r2SCAN run on TlGd(PO₄)₂ [I4̄m2, no. 119] finished: electron effective mass in the ab plane = 0.48 m₀, electron mass parallel to the c-axis = 0.80 m₀
r2SCAN run on SbP₅O₁₄ [Pnma, no. 62] finished: electron mass parallel to the c-axis = 1.3 m₀, electron effective mass along a = 2.8 m₀, electron effective mass along [010] = 10 m₀
r2SCAN run on GaSbO₄ [I4₁md, no. 109] finished: electron effective mass in the ab plane = 0.28 m₀, electron mass parallel to the c-axis = 0.23 m₀
r²SCAN+U run on CoO₂ [Pnma, no. 62] finished: electron effective mass along [010] = 1.7 m₀, electron effective mass along a = 2.2 m₀
r²SCAN+rVV10 run on RbNaIn₂Br₈ [I4̄m2, no. 119] finished: electron effective mass in the ab plane = 0.52 m₀, electron mass parallel to the c-axis = 0.32 m₀
r2SCAN run on KYMo₂O₈ [Pbcn, no. 60] finished: electron mass parallel to the c-axis = 2.6 m₀, electron effective mass along a = 3.2 m₀, electron effective mass along [010] = 16 m₀
r²SCAN+rVV10 run on Rb₂BaNp₂S₇ [I4/mmm, no. 139] finished: electron effective mass in the ab plane = 4.9 m₀
r2SCAN run on La₄Ga₆O₁₅ [Ima2, no. 46] finished: electron effective mass along a = 0.38 m₀, electron effective mass along [010] = 0.40 m₀, electron mass parallel to the c-axis = 0.43 m₀
r²SCAN+rVV10 run on AuBrF₂ [C2/m, no. 12] finished: electron effective mass along [010] = 0.55 m₀, effective electron mass at 25° to the [101] direction = 0.59 m₀, effective electron mass at 3° to the [101̄] direction = 15 m₀
r2SCAN run on Ba3AlO4F [Pnma] finished: electron mass parallel to the c-axis = 0.81 m₀, electron effective mass along [010] = 0.96 m₀, electron effective mass along a = 1.1 m₀
r2SCAN run on Ga₂AlCrS₆ [C2/c, no. 15] finished: effective mass of electrons at an angle of 27° to the normal of the ab plane = 3.3 m₀, [101̄]-direction electron mass = 4.4 m₀, electron effective mass along [010] = 6.9 m₀
r2SCAN run on double perovskite LiLa₂TaO₆ finished: electron effective mass along [010] = 1.6 m₀, effective mass of electrons at an angle of 9° to the normal of the ab plane = 3.6 m₀, effective electron mass at 9° to the a direction = 7.4 m₀
r²SCAN+rVV10 run on CsNaAl₂Br₈ [R3̄, no. 148] finished: electron effective mass in the ab plane = 0.36 m₀, electron mass parallel to the c-axis = 0.42 m₀
r²SCAN+rVV10 run on KGeF3 [P21/m] finished: electron effective mass along [010] = 1.0 m₀, electron effective mass along a = 1.9 m₀
r2SCAN run on LiCuZrSeS₂ [Cmcm, no. 63] finished: electron effective mass along a = 0.28 m₀, electron effective mass along [010] = 4.8 m₀, electron mass parallel to the c-axis = 10 m₀
r2SCAN run on Ba₁₁W₄O₂₃ [P1, no. 1] finished: effective electron mass at 5° to the a direction = 2.1 m₀, effective electron mass at 24° to the b* axis = 5.0 m₀, effective mass of electrons at an angle of 5° to the normal of the ab plane = 8.3 m₀
r²SCAN+rVV10 run on BiInCl₆ [C2, no. 5] finished: electron effective mass at 16° from the normal to the bc plane = 1.3 m₀, electron effective mass along [010] = 1.8 m₀, electron m* at 16° relative to the c axis = 3.6 m₀
r²SCAN+rVV10 run on C₁₇H₁₁BCl₂F₂N₂O₂ [P1̄, no. 2] finished: effective electron mass at 17° to the [11̄1̄] direction = 5.9 m₀, effective electron mass at 20° to the [011̄] direction = 7.4 m₀, electron effective mass at 26° from the normal to the bc plane = 29 m₀
r2SCAN run on AgBi₄F₁₃ [I4̄, no. 82] finished: electron effective mass in the ab plane = 5.9 m₀, electron mass parallel to the c-axis = 2.0 m₀
r²SCAN+U run on FeNbO₄ [Pnc2, no. 30] finished: electron effective mass along [010] = 3.4 m₀, electron effective mass along a = 11 m₀
r²SCAN+U+rVV10 run on KVSbI₆ [P312, no. 149] finished: electron effective mass in the ab plane = 1.4 m₀, electron mass parallel to the c-axis = 0.84 m₀
r2SCAN run on Au₂O₂(SO₄) [Pc, no. 7] finished: electron effective mass along [010] = 2.6 m₀, electron effective mass at 20° from the normal to the bc plane = 4.9 m₀, effective electron mass at 15° to the [101̄] direction = 15 m₀
r²SCAN+rVV10 run on RbK2SeF [P4/mmm] finished: electron effective mass in the ab plane = 0.35 m₀, electron mass parallel to the c-axis = 0.27 m₀
r2SCAN run on BaHf(AsO₄)₂ [P3̄, no. 147] finished: electron effective mass in the ab plane = 0.48 m₀, electron mass parallel to the c-axis = 0.56 m₀